Simulation summary

## α-quartz SiO2 (P3221), B on Si's site next to Zr on Si's site
PBE0 results
binding energy E$_b$ ((B$_\text{Si}$–Zr$_\text{Si}$)[0] formed from B$_\text{Si}$[0] + Zr$_\text{Si}$[0], positive if bound): 0.47 eV
binding energy E$_b$ ((B$_\text{Si}$–Zr$_\text{Si}$)[−1] formed from B$_\text{Si}$[−1] + Zr$_\text{Si}$[0], positive if bound): 0.31 eV

## monoclinic gallium oxide, C on the O site paired with Li on the Ga site
hybrid DFT (HSE06) results
remark: C_O–Li_Ga(-1) has rearranged away from the named sites
binding energy E$_b$ ((C$_\text{O}$–Li$_\text{Ga}$)[−1] formed from C$_\text{O}$[+1] + Li$_\text{Ga}$[−2], positive if bound): 1.43 eV

## 4H-silicon carbide, C on the Si site paired with O on the C site
hybrid DFT (HSE06) results
binding energy E$_b$ (Fermi energy at the valence band edge, positive if bound): 1.47 eV
binding energy E$_b$ (Fermi energy at mid-gap, positive if bound): 1.74 eV
binding energy E$_b$ (Fermi energy at the conduction band edge, positive if bound): 2.10 eV
binding energy E$_b$ (neutral defects, positive if bound): 2.10 eV

## diamond-cubic Ge (Fd-3m), B on Ge's site next to P on Ge's site
hybrid DFT (HSE06) results
binding energy E$_b$ ((B$_\text{Ge}$–P$_\text{Ge}$)[0] formed from B$_\text{Ge}$[−1] + P$_\text{Ge}$[+1], positive if bound): 0.20 eV

## monoclinic HfO2 (P21/c), In on Hf's site next to Lu on Hf's site
hybrid DFT (HSE06) results
binding energy E$_b$ (Fermi energy at mid-gap, positive if bound): -0.16 eV
binding energy E$_b$ (Fermi energy at the conduction band edge, positive if bound): -0.16 eV

## α-Al2O3 (R-3c), Hf on Al's site next to Hf on Al's site
DFT (r2SCAN) results
remark: some electrons of Hf_Al–Hf_Al(-3) may be the host's own; some electrons of Hf_Al(-2) may be the host's own
binding energy E$_b$ ((Hf$_\text{Al}$–Hf$_\text{Al}$)[−3] formed from Hf$_\text{Al}$[−2] + Hf$_\text{Al}$[−1], positive if bound): 2.05 eV

## diamond cubic Si (Fd-3m), Ge on Si's site next to a vacancy of Si
hybrid DFT (HSE06) results
binding energy E$_b$ ((Ge$_\text{Si}$–V$_\text{Si}$)[+2] formed from Ge$_\text{Si}$[0] + V$_\text{Si}$[+2], positive if bound): 0.25 eV
binding energy E$_b$ ((Ge$_\text{Si}$–V$_\text{Si}$)[+1] formed from Ge$_\text{Si}$[0] + V$_\text{Si}$[+1], positive if bound): 0.25 eV
binding energy E$_b$ ((Ge$_\text{Si}$–V$_\text{Si}$)[0] formed from Ge$_\text{Si}$[0] + V$_\text{Si}$[0], positive if bound): 0.22 eV
binding energy E$_b$ ((Ge$_\text{Si}$–V$_\text{Si}$)[−1] formed from Ge$_\text{Si}$[0] + V$_\text{Si}$[−1], positive if bound): 0.23 eV

## monoclinic zirconia, La on the Zr site paired with La on the Zr site
DFT (r2SCAN) results
remark: the host may rearrange around La_Zr–La_Zr(+2); the host may rearrange around La_Zr(+1)
binding energy E$_b$ ((La$_\text{Zr}$–La$_\text{Zr}$)[+2] formed from La$_\text{Zr}$[+1] + La$_\text{Zr}$[+1], positive if bound): 0.13 eV

## ordered Hf$_{0.5}$Zr$_{0.5}$O$_2$ (#7), Ga on the Hf site paired with Sc on the Hf site, an ordered alloy
DFT (r2SCAN) results
remark: the host may rearrange around Ga_Hf–Sc_Hf(0)
binding energy E$_b$ ((Ga$_\text{Hf}$–Sc$_\text{Hf}$)[0] formed from Ga$_\text{Hf}$[0] + Sc$_\text{Hf}$[0], positive if bound): 0.47 eV

## gallium arsenide, In on the Ga site paired with Si on the Ga site
hybrid DFT (HSE06) results
binding energy E$_b$ (Fermi energy at the valence band edge, positive if bound): 0.02 eV
binding energy E$_b$ (Fermi energy at mid-gap, positive if bound): 0.02 eV
binding energy E$_b$ (Fermi energy at the conduction band edge, positive if bound): 0.02 eV
binding energy E$_b$ (neutral defects, positive if bound): 0.02 eV

## beta-Si3N4 (P63/m), P on Si's site next to P on Si's site
hybrid DFT (HSE06) results
remark: some electrons of P_Si–P_Si(-4) may be the host's own; P_Si–P_Si(-4) may not be converged; some electrons of P_Si(-3) may be the host's own
binding energy E$_b$ ((P$_\text{Si}$–P$_\text{Si}$)[−4] formed from P$_\text{Si}$[−3] + P$_\text{Si}$[−1], positive if bound): -0.39 eV

## zinc blende Si$_{0.5}$Ge$_{0.5}$ (#216), B on the Si site paired with a Ge vacancy, an ordered alloy
hybrid DFT (HSE06) results
remark: B_Si–v_Ge(-2) can rearrange into a lower defect; B_Si(-1) can rearrange into a lower defect; v_Ge(-1) can rearrange into a lower defect
binding energy E$_b$ ((B$_\text{Si}$–V$_\text{Ge}$)[−2] formed from B$_\text{Si}$[−1] + V$_\text{Ge}$[−1], positive if bound): -0.32 eV

## alpha-quartz germanium dioxide (#152), Ge vacancy paired with an interstitial H atom
hybrid DFT (HSE06) results
remark: v_Ge–H_i can rearrange into a lower defect; v_Ge can rearrange into a lower defect
binding energy E$_b$ ((V$_\text{Ge}$–H$_\text{i}$)[0] formed from V$_\text{Ge}$[−1] + H$_\text{i}$[+1], positive if bound): 2.94 eV
binding energy E$_b$ ((V$_\text{Ge}$–H$_\text{i}$)[−1] formed from V$_\text{Ge}$[−2] + H$_\text{i}$[+1], positive if bound): 3.25 eV

## gallium nitride, In on the Ga site paired with an interstitial H atom
DFT (r2SCAN) results
binding energy E$_b$ ((In$_\text{Ga}$–H$_\text{i}$)[+1] formed from In$_\text{Ga}$[0] + H$_\text{i}$[+1], positive if bound): 0.17 eV
binding energy E$_b$ ((In$_\text{Ga}$–H$_\text{i}$)[−1] formed from In$_\text{Ga}$[0] + H$_\text{i}$[−1], positive if bound): 0.17 eV

## hexagonal lanthanum oxide, Zr on the La site paired with a La vacancy
PBE0 results
remark: the host may rearrange around Zr_La–v_La(+1); the host may rearrange around v_La(0)
binding energy E$_b$ ((Zr$_\text{La}$–V$_\text{La}$)[+1] formed from Zr$_\text{La}$[+1] + V$_\text{La}$[0], positive if bound): 0.64 eV

## IGZO (#10), Sn on the In site paired with W on the In site, an ordered alloy
DFT (r2SCAN) results
remark: Sn_In–W_In(+4) may not be converged; W_In(+3) may not be converged
binding energy E$_b$ ((Sn$_\text{In}$–W$_\text{In}$)[+4] formed from Sn$_\text{In}$[+1] + W$_\text{In}$[+3], positive if bound): -0.91 eV